Compound  System  Theory  Remark  Lower limit of log10 of the uptake rate on TiN(100) over that on SiO2 (150 °C)  Lower limit of log10 of the uptake rate on TiN(100) over that on SiO2 (250 °C)  Lower limit of log10 of the uptake rate on TiN(100) over that on SiO2 (350 °C)  Upper limit of log10 of the uptake rate on TiN(100) over that on SiO2 (150 °C)  Upper limit of log10 of the uptake rate on TiN(100) over that on SiO2 (250 °C)  Upper limit of log10 of the uptake rate on TiN(100) over that on SiO2 (350 °C)
bare TiN(100) versus amorphous SiO2 with 4.1 OH per nm²  initial uptake of RuO4 after the inhibitor ethanol (100 Pa; a layer with a one-molecule gap in each cell wherever it stays), precursor at 10 Pa  transition-state theory on r²SCAN+rVV10 (no better than guessing on published processes)  this method missed its lab check on sticking probabilities; first steps on ideal surfaces, not a film's selectivity; one patch of a glass that a learned potential made; the limits are for a further step that takes 1 s or no time; the slab has a lower form; this approach missed its lab check on selectivity; uptake on TiN(100) is rough  11.3  10.0  9.1  23.4  22.0  21.1